Simulation summary

Calculations on Cr1 Mn1 Ti2 Zr2 [Cmcm] with HSE06 hybrid DFT (remark: doubtful: it relaxed to a cell whose proportions differ from the given one's by over 8%) yield a formation enthalpy of 0.44 eV atom⁻¹.
Calculations on a neutral Li-on-As antisite defect in As2 Ba1 Li2 [I4/mmm] (45-atom supercell) with HSE06 hybrid DFT yield a computed widest band gap in the vicinity of the Fermi level of 0.530 eV and a computed E_LUMO − E_HOMO of 0.530 eV.
With MACE-MPA-0 (machine-learned potential), we obtain for a Si substitutional on Sb in Cd1 In1 Sb1 Te1 [R3m] (substituted fraction x = 1/7) a ΔE_sub of 1.05 eV.
Calculations on the (10-10) surface of Zr2Ni4ZnAl [P-3m1] (10.5 Å film) with MS-B86bl yield a D(E) averaged from about 0.2 eV below to about 0.2 eV above E_F of 0.614 states/eV per atom.
Calculations on W substituting for Ti (14-fold site) in Ti2Ni2Cu2InAl [P-4m2] (1 in 8) with PET-MAD-S 1.6 (machine-learned potential) yield a ΔE_sub of 2.35 eV.
Calculations on a Zn substitutional on Mg in Mg1 Rh1 Y1 [Pnma] (substituted fraction x = 1/8) with r2SCAN meta-GGA yield a ΔE_sub of -0.23 eV.
Calculations on Co6 Ge4 Hf1 Si2 [P312] with OFR2 (remark: doubtful: the cells may differ in a second way, such as a distortion that only some of them made, so their differences needn't come from the stated change) yield a D(E) averaged from about 0.4 eV below to about 0.4 eV above E_F of 0.606 states/eV per atom.
With r2SCAN meta-GGA, we obtain for a Zr substitutional on Ba (6-fold site) in Ba3 O8 V2 [R-3m] (8.33% Zr doping) (remark: doubtful: the cell's symmetry or starting geometry may have kept it from a lower structure) a largest atomic spin magnetic moment of 0.223 μ_B.
With HSE06 hybrid DFT, we obtain for an O substitutional on N in Ba1 N1 Pd1 [P4₂/mmc] (substituted fraction x = 1/8) a D(E) averaged from about 0.4 eV below to about 0.4 eV above E_F of 0.365 states/eV per atom.
Calculations on a neutral missing Cd atom (site 1 of 2) in ordered Mg₀.₁₂₅Cd₀.₂₅Zn₀.₆₂₅O [Pm] (32-atom supercell, elemental reference states) with PET-OMat-S+D3(BJ) (machine-learned potential) yield a defect formation enthalpy ΔH_f of 4.53 eV.
Calculations on Mg7 N12 P4 Re1 [P1] (long dopant–dopant distance) with r2SCAN meta-GGA (remark: doubtful: the cell isn't fully relaxed) yield a total spin moment m_s of the cell of 6 μ_B, a largest atomic spin magnetic moment of 1.540 μ_B and a pair association energy (negative favors association) of 0.005 eV.
With DFT (PBEsol), we obtain for In5GaP4As2 [P3m1] a computed E_LUMO − E_HOMO of 0.135 eV.
With HISS, we obtain for As1 B4 P2 Sb1(11-20) [R3m] (6.7 Å thick layer) a computed smallest valence-to-conduction band gap at the same k-point of 1.756 eV.
Calculations on ordered SnS₀.₂Se₀.₈ [C2/m] with HLE16 (remark: doubtful) yield a directionally averaged hole effective mass (harmonic mean) of 0.092 m₀.
With rev-vdW-DF2, we obtain for neutral H in an interstitial position in Al3 Ge2 La1 [P6₃/mmc] (48-atom supercell) a D(E) averaged from about 0.4 eV below to about 0.4 eV above E_F of 0.396 states/eV per atom.
Calculations on Nb2 Ru1(001) [I4/mmm] (4.8 Å thick layer) with DFT (PBEsol) yield an E_surf of 3.17 J/m^2.
Calculations on the (110) surface of InAlBi2 [I-42d] (9.3 Å film) with LAK yield an EA of 3.70 eV.
With HSE03, we obtain for Co4 Fe1 Ni7 [P-1] a computed E_gap of 0.00 eV.
Calculations on ordered Cu₂SiTe₂.₅Se₀.₅ [P1] with PET-OMAD-S (machine-learned potential) yield a S-wave velocity of the polycrystalline material of 2.009 km/s and a Debye temperature from elastic wave velocities of 230.5 K.
With r2SCAN+SOC, we obtain for CaPtGeSi2 [I4mm] a formation enthalpy of -0.64 eV atom⁻¹.
With DFT-LDA, we obtain for Cd substituting for Zn in Ag2ZnSnTe4 [I-42m] (1 in 4) a computed E_LUMO − E_HOMO of 0.000 eV.
Calculations on Au2 Pd1(11-20) [R-3m] (8.5 Å thick layer) with DFT (PBEsol) yield a D(E) averaged from about 0.2 eV below to about 0.2 eV above E_F of 0.525 states/eV per atom.
Calculations on neutral interstitial Hg in ordered Mg₀.₅Hg₀.₅Se [P2₁/m] (32-atom supercell) with GW (G0W0@r2SCAN) yield a computed widest band gap in the vicinity of the Fermi level of 0.830 eV and a computed E_LUMO − E_HOMO of 0.830 eV.
Calculations on O2 Sn1 [P-3m1] with r2SCAN meta-GGA (remark: doubtful) yield a directionally averaged hole effective mass (harmonic mean) of 2.743 m₀.
Calculations on a P substitutional on As in As2 Mg1 Pd7 Sb2 [C2/m] (substituted fraction x = 1/8) with TM yield a D(E) averaged from about 0.4 eV below to about 0.4 eV above E_F of 0.444 states/eV per atom.
With PET-OMat-S (machine-learned potential), we obtain for a neutral Rh vacancy (4-fold site) in MgRh6Si4 [P-6m2] (33-atom cell, from the pure elements) a defect formation enthalpy ΔH_f of 1.79 eV.
With MACE-MPA-0 (machine-learned potential), we obtain for a Ga substitutional on Si (site 1 of 2) in P4 Pd1 Si3 [I-42m] (substituted fraction x = 1/12) a ΔE_sub of -0.50 eV.
Calculations on a Ga substitutional on Fe in Co2 Fe1 Ni1 [P4/mmm] (substituted fraction x = 1/8) with PBEsol+DMFT yield a largest paramagnetic-state d-shell local moment at long times of 2.084 μ_B and a maximum instantaneous local moment of a d shell of 2.499 μ_B.
Calculations on Co1 Ir2 Sc1 [C2/m] with DFT (PBEsol) yield a cell volume per atom of 13.9 Å³/atom.
Calculations on a Mo substitutional on Zr in ordered Hf₁.₅Zr₀.₅N [P-3m1] (substituted fraction x = 1/6) with r2SCAN+SOC (remark: doubtful: it includes the strain energy of another functional's geometry) yield a ΔE_sub of 1.47 eV.
Calculations on a Ge substitutional on B (site 5 of 5) in B7 Mg1 [Imma] (substituted fraction x = 1/56) with r2SCAN+D3(BJ) yield a ΔE_sub of 4.05 eV.
With r2SCAN meta-GGA, we obtain for ordered In₀.₂Ga₀.₈As₀.₈Sb₀.₂(010) [Cm] (8.2 Å thick layer) an E_surf of 0.61 J/m^2.